Task: estimate the r²SCAN on HSE06 geometries result for the Co_Si defect in 4H-carborundum (space group P6_3mc, #186) (4H polytype, charge state -1, S = 2, hexagonal Si site, approximately Cs symmetry) (remark: the ground state is unsure).
Answer: sum of C atomic spin populations 1.08 electrons, sum of Co atomic spin populations 2.66 electrons and sum of Si atomic spin populations 0.26 electrons

Task: estimate the HSE06 result for Cl on C's site in C (space group Fd-3m) (charge 0, spin 3/2, about C2v symmetry) (remark: the ground state is unsure).
Answer: sum of C atomic spin populations 2.43 electrons and sum of Cl atomic spin populations 0.57 electrons

Q: What does r²SCAN on HSE06 geometries give for the C_O-Sn_Si associate in alpha-quartz silicon(IV) oxide (-1 charge state, S = 1/2, symmetry close to C1)?
A: The sum of C atomic spin populations is 0.83 electrons, the sum of O atomic spin populations is 0.11 electrons, the sum of Si atomic spin populations is 0.04 electrons and the sum of Sn atomic spin populations is 0.03 electrons.

Q: What does PBEsol on HSE06 geometries give for C on Si's site next to interstitial O in beta-Si3N4 (space group P63/m) (charge -1, spin 1/2, about C1 symmetry) (remark: this charge is never the stable one)?
A: The sum of C atomic spin populations is 0.00 electrons, the sum of N atomic spin populations is 0.97 electrons, the sum of O atomic spin populations is 0.00 electrons and the sum of Si atomic spin populations is 0.03 electrons.